{"compound": "layer of F adatoms on the (100) surface of HfN with mixed Hf-N termination", "system": "1.03 nm² cell", "method": "optB88-vdW//rev-vdW-DF2", "remark": "not checked against measurements; the surface itself rearranges; the program warned about an electronic state", "mean energy of formation per adsorbate from F2(g) at 13.6 per nm² [eV]": -4.70, "mean energy of formation per adsorbate from F2(g) at 15.6 per nm² [eV]": -4.60}
{"compound": "Si-terminated RhSi(011) surface (MnP type, axes b < a < c) with adsorbed N atoms", "system": "1.58 nm² cell", "method": "RPBE//rev-vdW-DF2", "remark": "not checked against measurements; the surface itself rearranges; lies above a mixture of thinner and denser layers in rev-vdW-DF2", "mean energy of formation per adsorbate from N2(g) at 2.5 per nm² [eV]": 1.02, "mean energy of formation per adsorbate from N2(g) at 5.1 per nm² [eV]": 0.99}
{"compound": "an adlayer of NbCp on Si-terminated NbSi2(10-12)", "system": "2.05 nm² cell", "method": "rev-vdW-DF2", "remark": "not checked against measurements; the surface itself rearranges", "average formation energy per adsorbate at a coverage of 2.0 nm⁻², relative to bulk Nb and gas-phase CH4 and H2 [eV]": 3.47, "average formation energy per adsorbate at a coverage of 2.4 nm⁻², relative to bulk Nb and gas-phase CH4 and H2 [eV]": 3.57, "average formation energy per adsorbate at a coverage of 2.9 nm⁻², relative to bulk Nb and gas-phase CH4 and H2 [eV]": 3.73, "average formation energy per adsorbate at a coverage of 3.4 nm⁻², relative to bulk Nb and gas-phase CH4 and H2 [eV]": 3.92, "average formation energy per adsorbate at a coverage of 4.9 nm⁻², relative to bulk Nb and gas-phase CH4 and H2 [eV]": 4.82}
{"compound": "SiF overlayer on Rh(211)", "system": "1.07 nm² cell", "method": "rev-vdW-DF2", "remark": "the surface itself rearranges; at best metastable in rev-vdW-DF2; a forced packing, past saturation", "integral formation energy per adsorbate at 13.1 nm⁻² coverage, vs. HF(g), SiH4(g) and H2(g) [eV]": -2.63}
{"compound": "adlayer of MoCp on Mo/Si-terminated tetragonal MoSi2(110)", "system": "1.61 nm² cell", "method": "RPBE//rev-vdW-DF2", "remark": "not checked against measurements; at best metastable in rev-vdW-DF2; a forced packing, past saturation; lies above a mixture of thinner and denser layers in rev-vdW-DF2", "average formation energy per adsorbate at a coverage of 5.0 nm⁻², relative to bulk Mo and gas-phase CH4 and H2 [eV]": 7.51}
{"compound": "CHC overlayer on Pt(111)", "system": "1.29 nm² cell", "method": "RPBE//rev-vdW-DF2", "remark": "the surface itself rearranges; at best metastable in rev-vdW-DF2; may be far too high, as forms that rebuild the surface were set aside", "integral formation energy per adsorbate at 7.0 nm⁻², CH4(g)/H2(g) references [eV]": 4.12, "integral formation energy per adsorbate at 7.8 nm⁻², CH4(g)/H2(g) references [eV]": 4.43}
{"compound": "layer of H adatoms on the (110) surface of RhAl with mixed Al-Rh termination", "system": "1.01 nm² cell", "method": "RPBE//rev-vdW-DF2", "remark": "not checked against measurements", "mean energy of formation per adsorbate from H2(g) at 1.0 per nm² [eV]": -0.37, "mean energy of formation per adsorbate from H2(g) at 4.0 per nm² [eV]": -0.32, "mean energy of formation per adsorbate from H2(g) at 5.9 per nm² [eV]": -0.32, "mean energy of formation per adsorbate from H2(g) at 7.9 per nm² [eV]": -0.30, "mean energy of formation per adsorbate from H2(g) at 11.9 per nm² [eV]": -0.19, "mean energy of formation per adsorbate from H2(g) at 13.8 per nm² [eV]": -0.16}
{"compound": "NH2-covered Si-terminated Mo5Si3(110)", "system": "1.01 nm² cell", "method": "RPBE//rev-vdW-DF2", "remark": "not checked against measurements", "integral formation energy per adsorbate at 1.0 nm⁻², NH3(g)/H2(g) references [eV]": -0.76, "integral formation energy per adsorbate at 4.0 nm⁻², NH3(g)/H2(g) references [eV]": -0.54, "integral formation energy per adsorbate at 6.0 nm⁻², NH3(g)/H2(g) references [eV]": -0.40, "integral formation energy per adsorbate at 8.0 nm⁻², NH3(g)/H2(g) references [eV]": -0.17, "integral formation energy per adsorbate at 14.9 nm⁻², NH3(g)/H2(g) references [eV]": 0.57}
{"compound": "NH overlayer on CsCl-structured RuSi(110) with both Ru and Si exposed", "system": "0.97 nm² cell", "method": "r2SCAN+rVV10//rev-vdW-DF2", "remark": "not checked against measurements; lies above a mixture of thinner and denser layers in rev-vdW-DF2", "integral formation energy per adsorbate at 6.2 nm⁻², NH3(g)/H2(g) references [eV]": -0.06, "integral formation energy per adsorbate at 8.2 nm⁻², NH3(g)/H2(g) references [eV]": -0.06}
{"compound": "layer of adsorbed H atoms on Si-terminated ZrSi2(021) (c < a < b setting)", "system": "0.92 nm² cell", "method": "RPBE//rev-vdW-DF2", "remark": "not checked against measurements; the surface itself rearranges", "mean energy of formation per adsorbate from H2(g) at 10.9 per nm² [eV]": -0.10, "mean energy of formation per adsorbate from H2(g) at 15.3 per nm² [eV]": -0.05, "mean energy of formation per adsorbate from H2(g) at 22.9 per nm² [eV]": 0.06}
{"compound": "adlayer of Cp on Si/Ti-terminated C54-TiSi2(131) (axes a < b < c)", "system": "1.11 nm² cell", "method": "rev-vdW-DF2", "remark": "not checked against measurements; a forced packing, past saturation", "integral formation energy per adsorbate at 4.5 nm⁻², CH4(g)/H2(g) references [eV]": 5.36, "integral formation energy per adsorbate at 5.4 nm⁻², CH4(g)/H2(g) references [eV]": 5.77}
{"compound": "layer of H adatoms on the (111) surface of Al3Sc with mixed Al-Sc termination", "system": "1.16 nm² cell", "method": "optB88-vdW//rev-vdW-DF2", "remark": "not checked against measurements; the surface itself rearranges; at best metastable in rev-vdW-DF2", "mean energy of formation per adsorbate from H2(g) at 20.7 per nm² [eV]": -0.08}
{"compound": "fluorine adatom layer on the silicon-terminated CoSi2(111) surface", "system": "1.12 nm² cell", "method": "optB88-vdW//rev-vdW-DF2", "remark": "not checked against measurements", "mean energy of formation per adsorbate from F2(g) at 0.9 per nm² [eV]": -3.85}
{"compound": "layer of F adatoms on the (100) surface of TiN with mixed N-Ti termination", "system": "1.07 nm² cell", "method": "r2SCAN+rVV10//rev-vdW-DF2", "remark": "not checked against measurements", "mean energy of formation per adsorbate from F2(g) at 0.9 per nm² [eV]": -4.68, "mean energy of formation per adsorbate from F2(g) at 3.7 per nm² [eV]": -4.59, "mean energy of formation per adsorbate from F2(g) at 5.6 per nm² [eV]": -4.51, "mean energy of formation per adsorbate from F2(g) at 7.5 per nm² [eV]": -4.43, "mean energy of formation per adsorbate from F2(g) at 9.3 per nm² [eV]": -4.36, "mean energy of formation per adsorbate from F2(g) at 11.2 per nm² [eV]": -4.33}
{"compound": "N(CH3)2-covered Al-terminated Al3Ta(110)", "system": "1.4 nm² cell", "method": "RPBE//rev-vdW-DF2", "remark": "not checked against measurements", "integral formation energy per adsorbate at 0.7 nm⁻² coverage, vs. CH4(g), NH3(g) and H2(g) [eV]": 1.62, "integral formation energy per adsorbate at 1.4 nm⁻² coverage, vs. CH4(g), NH3(g) and H2(g) [eV]": 1.66, "integral formation energy per adsorbate at 2.2 nm⁻² coverage, vs. CH4(g), NH3(g) and H2(g) [eV]": 1.73, "integral formation energy per adsorbate at 2.9 nm⁻² coverage, vs. CH4(g), NH3(g) and H2(g) [eV]": 1.84, "integral formation energy per adsorbate at 3.6 nm⁻² coverage, vs. CH4(g), NH3(g) and H2(g) [eV]": 1.96, "integral formation energy per adsorbate at 4.3 nm⁻² coverage, vs. CH4(g), NH3(g) and H2(g) [eV]": 2.09}
{"compound": "an adlayer of SiH on Ir(211)", "system": "1.09 nm² cell", "method": "RPBE//rev-vdW-DF2", "remark": "at best metastable in rev-vdW-DF2; a forced packing, past saturation", "integral formation energy per adsorbate at 16.4 nm⁻², SiH4(g)/H2(g) references [eV]": -0.67}
{"compound": "phosphorus adatom layer on the silicon-terminated Mo3Si(110) surface", "system": "1.35 nm² cell", "method": "RPBE//rev-vdW-DF2", "remark": "not checked against measurements", "integral formation energy per adsorbate at 0.7 nm⁻², PH3(g)/H2(g) references [eV]": -0.97, "integral formation energy per adsorbate at 3.0 nm⁻², PH3(g)/H2(g) references [eV]": -0.97, "integral formation energy per adsorbate at 5.9 nm⁻², PH3(g)/H2(g) references [eV]": -0.66, "integral formation energy per adsorbate at 8.9 nm⁻², PH3(g)/H2(g) references [eV]": -0.55, "integral formation energy per adsorbate at 10.3 nm⁻², PH3(g)/H2(g) references [eV]": -0.45, "integral formation energy per adsorbate at 11.8 nm⁻², PH3(g)/H2(g) references [eV]": -0.34}
{"compound": "adlayer of TaCp on N-terminated ε-TaN(10-11)", "system": "1.12 nm² cell", "method": "r2SCAN+rVV10//rev-vdW-DF2", "remark": "not checked against measurements; a forced packing, past saturation", "average formation energy per adsorbate at a coverage of 5.4 nm⁻², relative to bulk Ta and gas-phase CH4 and H2 [eV]": 5.79}
{"compound": "CN(ads) on IrAl(110), mixed Al–Ir termination", "system": "1.02 nm² cell", "method": "RPBE//rev-vdW-DF2", "remark": "not checked against measurements", "integral formation energy per adsorbate at 7.8 nm⁻² coverage, vs. CH4(g), NH3(g) and H2(g) [eV]": 2.92, "integral formation energy per adsorbate at 11.7 nm⁻² coverage, vs. CH4(g), NH3(g) and H2(g) [eV]": 3.55}
{"compound": "an adlayer of atomic Cl on Ru(0001)", "system": "1.02 nm² cell", "method": "optB88-vdW//rev-vdW-DF2", "remark": "a forced packing, past saturation", "mean energy of formation per adsorbate from Cl2(g) at 12.8 per nm² [eV]": -1.47}
{"compound": "C2H5 overlayer on W(110)", "system": "1.14 nm² cell", "method": "r2SCAN+rVV10//rev-vdW-DF2", "remark": "a forced packing, past saturation", "integral formation energy per adsorbate at 9.7 nm⁻², CH4(g)/H2(g) references [eV]": 1.60, "integral formation energy per adsorbate at 10.5 nm⁻², CH4(g)/H2(g) references [eV]": 1.90}
{"compound": "Si* on Si/Ti-terminated Ti5Si3(0001)", "system": "1.44 nm² cell", "method": "r2SCAN+rVV10//rev-vdW-DF2", "remark": "not checked against measurements; lies above a mixture of thinner and denser layers in rev-vdW-DF2; run without spin, with rev-vdW-DF2's change with spin added", "integral formation energy per adsorbate at 14.6 nm⁻², SiH4(g)/H2(g) references [eV]": -0.29}
{"compound": "CH3C-covered Si-terminated NiSi2(111)", "system": "1.15 nm² cell", "method": "rev-vdW-DF2", "remark": "not checked against measurements", "integral formation energy per adsorbate at 0.9 nm⁻², CH4(g)/H2(g) references [eV]": 2.52}
{"compound": "an adlayer of Cp on Mo(110)", "system": "1.75 nm² cell", "method": "RPBE//rev-vdW-DF2", "remark": "not checked against measurements; a forced packing, past saturation", "integral formation energy per adsorbate at 4.6 nm⁻², CH4(g)/H2(g) references [eV]": 6.73}
{"compound": "layer of C adatoms on the (111) surface of NiSi with mixed Ni-Si termination", "system": "1.16 nm² cell", "method": "r2SCAN+rVV10//rev-vdW-DF2", "remark": "not checked against measurements; the surface itself rearranges; at best metastable in rev-vdW-DF2; lies above a mixture of thinner and denser layers in rev-vdW-DF2", "integral formation energy per adsorbate at 12.1 nm⁻², CH4(g)/H2(g) references [eV]": 2.47}
{"compound": "SiCl overlayer on Cu(111)", "system": "0.9 nm² cell", "method": "rev-vdW-DF2", "remark": "at best metastable in rev-vdW-DF2", "integral formation energy per adsorbate at 7.8 nm⁻² coverage, vs. SiH4(g), HCl(g) and H2(g) [eV]": -1.24, "integral formation energy per adsorbate at 8.9 nm⁻² coverage, vs. SiH4(g), HCl(g) and H2(g) [eV]": -1.16}
{"compound": "an adlayer of CH on Si-terminated PtSi(011) (axes b < a < c)", "system": "1.58 nm² cell", "method": "r2SCAN+rVV10//rev-vdW-DF2", "remark": "not checked against measurements; the surface itself rearranges; may be too high, as it was run without spin; the thin slab's top layer has slid", "integral formation energy per adsorbate at 10.8 nm⁻², CH4(g)/H2(g) references [eV]": 2.09}
{"compound": "an adlayer of atomic Br on Si-terminated tetragonal WSi2(112)", "system": "1.24 nm² cell", "method": "RPBE//rev-vdW-DF2", "remark": "not checked against measurements; the surface itself rearranges", "mean energy of formation per adsorbate from Br2(g) at 5.6 per nm² [eV]": -1.48, "mean energy of formation per adsorbate from Br2(g) at 6.4 per nm² [eV]": -1.34, "mean energy of formation per adsorbate from Br2(g) at 8.0 per nm² [eV]": -1.12, "mean energy of formation per adsorbate from Br2(g) at 9.6 per nm² [eV]": -0.89}
{"compound": "CHC-covered Al-terminated Al3Ti(110)", "system": "1.4 nm² cell", "method": "RPBE//rev-vdW-DF2", "remark": "not checked against measurements", "integral formation energy per adsorbate at 0.7 nm⁻², CH4(g)/H2(g) references [eV]": 3.69}
{"compound": "CH3O adlayer/HfSi(210) (Si-terminated, b < c < a)", "system": "1.07 nm² cell", "method": "r2SCAN+rVV10//rev-vdW-DF2", "remark": "not checked against measurements; the surface itself rearranges; may be far too high, as forms that rebuild the surface were set aside", "integral formation energy per adsorbate at 15.0 nm⁻² coverage, vs. CH4(g), H2O(g) and H2(g) [eV]": 1.15}
{"compound": "an adlayer of NH on Si-terminated IrSi(011) (axes b < a < c)", "system": "1.57 nm² cell", "method": "r2SCAN+rVV10//rev-vdW-DF2", "remark": "not checked against measurements; the surface itself rearranges", "integral formation energy per adsorbate at 10.2 nm⁻², NH3(g)/H2(g) references [eV]": 0.25}
{"compound": "atomic Si adlayer on Ni(111)", "system": "0.85 nm² cell", "method": "RPBE//rev-vdW-DF2", "remark": "not checked against measurements; at best metastable in rev-vdW-DF2", "integral formation energy per adsorbate at 15.3 nm⁻², SiH4(g)/H2(g) references [eV]": -0.48, "integral formation energy per adsorbate at 16.5 nm⁻², SiH4(g)/H2(g) references [eV]": -0.41}